| Compound | System | Theory | Remark | Result |
|---|---|---|---|---|
| regular O atom near the a-HfO2/a-In2O3 interface | 3.7 Å into the amorphous In2O3 from interface 1, total charge +1, reaction: O-H → H on another O, sought towards the channel's middle | r2SCAN + transition-state theory with a kT/h prefactor | one path at one site in one model; not checked against measurements | log10 of the zero-point-corrected reverse rate per second (at 125 °C) 7.4; log10 of the zero-point-corrected reverse rate per second (at 400 °C) 9.9 |
| the bcc W(001) / 14.9 O atoms per nm² / bcc W(001) junction | listed from the bottom up, close-packed rows parallel | PBEsol + Landauer transport | the same calculation in r2SCAN missed its lab check on sharp joins of pure metals; an idealized interface | specific resistance 3.50 fΩ m²; mean electron reflection probability 77.0 %; Landauer conductance per area 0.2201 ×10¹⁵ S/m² |
| HfCp(NMe2)3 adsorbed on Ge(100)-(2×1), with one Cl on each dimer atom | adsorbed without dissociation, 0.78/nm² | r2SCAN+rVV10 | not checked against measurements; the gap nearly closes, so it's sensitive to the cell and method; at best metastable, as a reacted form is lower in r2SCAN+rVV10 | adsorption energy (negative if bound) -0.64 eV |
| bare Cu(111) slab | Sn atom (in ClSn; bonded to Cl, and to 3 Cu of the surface) of reacted SnCl4 (split into Cl2Sn (on Cu) and 2 × Cl (on Cu)), θ = 1.14 nm⁻² | r2SCAN ΔSCF on r2SCAN+rVV10 geometries | its lab check passed, but had no case like this; its calibration, in a metal, may not carry over; other products may be lower | core-level Sn 3d5/2 binding energy (from the Fermi level, calibrated to one measured line) 485.66 eV |